Calculated properties

Ca-Ga compound CaGa4 in #139 / PET-MAD-S 1.6 (machine-learned potential) / formation energy: -0.43 eV/atom
CrAlSe3 (chromium aluminum selenide) in #36, sheet, 2 layers / rVV10 / magnetic moment: 0.60 μB/atom
ScCr6Ge6 (scandium chromium germanide) in #191, (10-11)-oriented surface, 3.8 Å film / DFT-PBEsol (remark: doubtful: the cells may be in different spin or electronic states, so their differences needn't come from the stated change) / surface energy: 1.70 J/m2
Hf2Zr2S5Te3, As substituting for S (site 3 of 5) in a sheet, 1 in 15 / HISS / density of states within about 0.4 eV of the Fermi level: 0.073 states/eV per atom
Sc6PdSi2 (scandium palladium silicide) in #189 / DFT-PBEsol / density of states within about 0.2 eV of the Fermi level: 1.572 states/eV per atom / shear modulus (Hill average): 33.98 GPa / Young's modulus (Hill average): 90.23 GPa / elastic constant C11: 126.5 GPa / elastic constant C12: 77.01 GPa / elastic constant C13: 69.82 GPa
Mn-Pt-Zn compound MnPt2Zn8 in #71, (010)-oriented surface, 3.5 Å film / DFT-HSE06 (remark: not the ground state) / calculated band gap: 0.00 eV
SrPtPdO6 (strontium platinum palladium oxide) in #149, (11-20)-oriented surface, 5.2 Å film / DFT-HSE06 / calculated smallest direct gap: 1.752 eV
RhPO5 in #15, neutral P self-interstitial, 28-atom cell, from the pure elements / DFT-r2SCAN / formation energy: -4.52 eV
NaAlSe2 (sodium aluminum selenide) in #15, (010)-oriented surface, 13.2 Å film / HSEsol / calculated band gap: 3.66 eV
AsP3 in Cm, sheet, 3 layers / r2SCAN+rVV10 (remark: doubtful) / ionization potential: 5.72 eV
MgZn3SSe3 in Cm, (010) surface, 6.0 Å film / DFT-HSE06 / electron affinity: 3.14 eV
PbZrO3 (lead zirconium oxide) in #14, (010)-oriented surface, 11.1 Å film / DFT-HSE06 / electron affinity: 1.75 eV
monoclinic Ba2BiSbO6 / MACE-MPA-0 (machine-learned potential) / formation energy: -2.20 eV/atom
Ti-Rh-Al compound TiRh2Al3 in #123 / r2SCAN+SOC / formation energy: -0.91 eV/atom
Sc4B7C in Cmmm, close pair / SCAN / density of states within about 0.4 eV of the Fermi level: 0.258 states/eV per atom
Ta-Au-Al compound Ta2AuAl in #99, (110)-oriented surface, 8.0 Å film / DFT-HSE06 / work function: 4.48 eV
Ru-Ir compound RuIr in #141, (110)-oriented surface, 6.7 Å film / MS-PBEl (remark: doubtful: it includes the strain energy of another functional's geometry) / surface energy: 3.31 J/m2
Cd8Se5Te3 in P3m1 / B1WC / calculated widest gap near the Fermi level: 0.905 eV / calculated gap between filled and empty levels: 0.905 eV
EuRu2As2 (europium ruthenium arsenide), (101) film, about 8 Å thick / DFT-r2SCAN / magnetic moment: 1.45 μB/atom
AlB2-type CrB2 (10-11) in #191, 5.8 Å film / TM / density of states within about 0.2 eV of the Fermi level: 0.540 states/eV per atom / spin polarisation near the Fermi level: 6.82 % / largest spin moment on one atom: 0.296 μB
Fr2Se (francium selenide) in #225, (110)-oriented surface, 6.0 Å film / DFT-PBEsol / surface energy: 0.16 J/m2
Fr2ThI6 (francium thorium iodide) in #164, (10-10)-oriented surface, 7.3 Å film / DFT-HSE06 / calculated smallest direct gap: 4.196 eV
TiNb4 in C2/m, (100) surface, 6.7 Å film / optB88-vdW / density of states within about 0.2 eV of the Fermi level: 1.319 states/eV per atom
WAlO4 (tungsten aluminum oxide) in #65, (100)-oriented surface, 6.3 Å film / r2SCAN+SOC / density of states within about 0.2 eV of the Fermi level: 0.133 states/eV per atom
Sc-Rh-Pd-In compound Sc4RhPd2In in #166, substitutional Li impurity at the Pd site, 1 in 8 / DFT-HSE06 (remark: doubtful: it includes the strain energy of another functional's geometry) / substitution energy: 1.77 eV
Y-Sc-Pd-Cu compound YSc3Pd8Cu4 in #71 / DFT-r2SCAN / formation energy: -0.68 eV/atom
Li2BaMnV2O8 in #147, neutral vanadium-on-Li antisite defect, 42-atom cell, from the pure elements / N12 (remark: doubtful: it includes the strain energy of another functional's geometry) / formation energy: 2.70 eV
NiI3 in P321 / DFT-HSE06 (remark: doubtful) / magnetic moment: 0.06 μB/atom
W2Se3Te in #187, substitutional As impurity at the Se site (site 3 of 3), 1 in 18 / r2SCAN+D3(BJ) / lattice constant a: 3.358 Å / lattice constant c: 26.50 Å / mean distance from the doped site to its 3 nearest neighbours: 2.534 Å / change in volume per atom: -0.461 %
La-Rh-Al-Sn compound La3RhAl3Sn2 in #157 / HISS / density of states within about 0.4 eV of the Fermi level: 0.289 states/eV per atom
CaNi4O8 in R-3m, Au substituting for Ni (site 1 of 2), 1 in 8 / DFT-PBEsol / density of states within about 0.4 eV of the Fermi level: 0.431 states/eV per atom / spin polarisation near the Fermi level: 36.81 % / net spin moment of the cell: 4.825 μB / largest spin moment on one atom: 1.449 μB
Fr2SnI4 (francium tin iodide) in #139, (100)-oriented surface, 9.2 Å film / DFT-HSE06 / calculated band gap: 1.79 eV